NaErPO4F (C2/m, No. 12) was studied in r2SCAN meta-GGA, where its square root of the a-axis mean-square displacement of P at 298 K equals 0.063 Å, its square root of the b-axis mean-square displacement of P at 298 K equals 0.065 Å, its rms thermal displacement of P atoms parallel to c at 298 K equals 0.058 Å, its square root of the a-axis mean-square displacement of O at 298 K equals 0.093 Å, its square root of the b-axis mean-square displacement of O at 298 K equals 0.100 Å and its rms thermal displacement of O atoms parallel to c at 298 K equals 0.085 Å.
MgH2Se2O6 (P21/c, No. 14) was studied in r2SCAN meta-GGA (remark: without LO-TO splitting), where its top zone-centre optical mode equals 2949 cm-1.
CaSb2F12 (C2, No. 5) was studied in r2SCAN and r2SCAN+rVV10, where its εs equals 4.5.
Within r2SCAN+SOC, electrons in Sc2Ge2O7 (Fd-3m) is found to have a peak relaxation-time-normalized power factor at room temperature of 23 ×10¹⁰ W/(m K² s), a peak relaxation-time-normalized power factor at 600 K of 30 ×10¹⁰ W/(m K² s) and a peak relaxation-time-normalized power factor at 900 K of 32 ×10¹⁰ W/(m K² s).